DFT results

Crystal & Space group & Method & Minimum Pd–Zn interatomic distance [angstrom] & Minimum Eu–Pd interatomic distance [angstrom] & Minimum Eu–Zn interatomic distance [angstrom] \\
\hline
Eu2PdZn & Pmc21, no. 26 & r²SCAN & 2.61 & 3.10 & 3.14 \\